{"compound": "gas-phase dissociation MgCp2(OH2) → MgCp(OH2) + Cp", "method": "PBE0-D3(BJ)//ωB97X-D3(BJ)", "remark": "not checked against measurements", "bond dissociation energy at 0 K [eV]": 3.23}
{"compound": "gas-phase dissociation SiCl3(iPr-amd) → SiCl3 + iPr-amd", "system": "iPr-amd: N,N'-diisopropylacetamidinato", "method": "ωB97M-V//ωB97X-D3(BJ)", "remark": "not checked against measurements", "bond dissociation energy at 0 K [eV]": 4.36}
{"compound": "gas-phase dissociation AlCl2(OtBu) → AlCl(OtBu) + Cl", "method": "CCSD(T)//ωB97X-D3(BJ)", "remark": "not checked against measurements", "bond dissociation energy at 0 K [eV]": 5.05}
{"compound": "gas-phase dissociation CoCp(CO)(NMe3) → Co(CO)(NMe3) + Cp", "method": "PBE0-D3(BJ)//ωB97X-D3(BJ)", "remark": "not checked against measurements; a ground state's spin is unsure", "bond dissociation energy at 0 K [eV]": 2.90}
{"compound": "gas-phase dissociation Y(NH2)(NMe2)2 → Y(NH2)(NMe2) + NMe2", "method": "PBE0-D3(BJ)//ωB97X-D3(BJ)", "remark": "not checked against measurements", "bond dissociation energy at 0 K [eV]": 3.42}
{"compound": "gas-phase dissociation Se(NH2)(NEt2) → Se(NH2) + NEt2", "method": "r²SCAN-D4//ωB97X-D3(BJ)", "remark": "not checked against measurements", "bond dissociation energy at 0 K [eV]": 1.69}
{"compound": "gas-phase dissociation Ir(iPr-amd)(C2H4) → Ir(iPr-amd) + C2H4", "system": "iPr-amd: N,N'-diisopropylacetamidinato", "method": "PBE0-D3(BJ)//ωB97X-D3(BJ)", "remark": "not checked against measurements", "bond dissociation energy at 0 K [eV]": 2.69}
{"compound": "gas-phase dissociation Ni(OH)(dmamp) → Ni(OH) + dmamp", "system": "dmamp: 1-dimethylamino-2-methyl-2-propoxo", "method": "ωB97M-V//ωB97X-D3(BJ)", "remark": "not checked against measurements; the double hybrid and the other functionals disagree", "bond dissociation energy at 0 K [eV]": 4.44}
{"compound": "the gas-phase dissociation V(OH)(OEt)3 → V(OH)(OEt)2 + OEt", "method": "ωB97M-V//ωB97X-D3(BJ)", "remark": "not checked against measurements; a structure keeps a stray imaginary mode", "bond dissociation energy at 0 K [eV]": 3.30}
{"compound": "the gas-phase dissociation Co(CO)(NO)(NMe3) → Co(CO)(NMe3) + NO", "method": "r²SCAN-D4//ωB97X-D3(BJ)", "remark": "not checked against measurements", "bond dissociation energy at 0 K [eV]": 2.34}
{"compound": "the gas-phase dissociation Pd(OH)(dmap) → Pd(OH) + dmap", "system": "dmap: 1-dimethylamino-2-propoxo", "method": "B2GP-PLYP-D3(BJ)//ωB97X-D3(BJ)", "remark": "not checked against measurements", "bond dissociation energy at 0 K [eV]": 3.36}
{"compound": "gas-phase dissociation AsMe2(tBu) → AsMe(tBu) + CH3", "method": "CCSD(T)//ωB97X-D3(BJ)", "remark": "not checked against measurements", "bond dissociation energy at 0 K [eV]": 2.76}
{"compound": "gas-phase dissociation NbF4(NEtMe) → NbF3(NEtMe) + F", "method": "ωB97M-V//ωB97X-D3(BJ)", "remark": "not checked against measurements", "bond dissociation energy at 0 K [eV]": 5.21}
{"compound": "gas-phase dissociation Pt(CO)3(NMe3) → Pt(CO)2(NMe3) + CO", "method": "B2GP-PLYP-D3(BJ)//ωB97X-D3(BJ)", "remark": "not checked against measurements", "bond dissociation energy at 0 K [eV]": 0.77}
{"compound": "the gas-phase dissociation Cr(CO)4(PF3) → Cr(CO)3(PF3) + CO", "method": "ωB97M-V//ωB97X-D3(BJ)", "remark": "not checked against measurements", "bond dissociation energy at 0 K [eV]": 1.60}
{"compound": "gas-phase dissociation RuH(iPr-amd)(CO)2 → Ru(iPr-amd)(CO)2 + H", "system": "iPr-amd: N,N'-diisopropylacetamidinato", "method": "ωB97M-V//ωB97X-D3(BJ)", "remark": "not checked against measurements", "bond dissociation energy at 0 K [eV]": 2.81}
{"compound": "gas-phase dissociation GeMe3(NiPr2) → GeMe3 + NiPr2", "method": "ωB97M-V//ωB97X-D3(BJ)", "remark": "not checked against measurements", "bond dissociation energy at 0 K [eV]": 3.13}
{"compound": "gas-phase dissociation InF3(NCMe) → InF2(NCMe) + F", "system": "NCMe: acetonitrile", "method": "CCSD(T)//ωB97X-D3(BJ)", "remark": "not checked against measurements", "bond dissociation energy at 0 K [eV]": 4.89}
{"compound": "the gas-phase dissociation Co(MeCp)H → Co(MeCp) + H", "method": "CCSD(T)//ωB97X-D3(BJ)", "remark": "not checked against measurements", "bond dissociation energy at 0 K [eV]": 2.99}
{"compound": "gas-phase dissociation Ga(NH2)(NHtBu)2 → Ga(NHtBu)2 + NH2", "method": "B2GP-PLYP-D3(BJ)//ωB97X-D3(BJ)", "remark": "not checked against measurements", "bond dissociation energy at 0 K [eV]": 3.76}
{"compound": "gas-phase dissociation Si(GeH3)(NMe2)3 → Si(GeH3)(NMe2)2 + NMe2", "method": "r²SCAN-D4//ωB97X-D3(BJ)", "remark": "not checked against measurements", "bond dissociation energy at 0 K [eV]": 3.59}
{"compound": "gas-phase dissociation Mg(OH)(acac) → Mg(acac) + OH", "system": "acac: acetylacetonato", "method": "B2GP-PLYP-D3(BJ)//ωB97X-D3(BJ)", "remark": "not checked against measurements", "bond dissociation energy at 0 K [eV]": 4.88}
{"compound": "gas-phase dissociation NiH(dmamp) → Ni(dmamp) + H", "system": "dmamp: 1-dimethylamino-2-methyl-2-propoxo", "method": "ωB97M-V//ωB97X-D3(BJ)", "remark": "not checked against measurements", "bond dissociation energy at 0 K [eV]": 2.82}
{"compound": "the gas-phase dissociation NiCl2(NHMe2) → NiCl(NHMe2) + Cl", "method": "CCSD(T)//ωB97X-D3(BJ)", "remark": "not checked against measurements", "bond dissociation energy at 0 K [eV]": 3.32}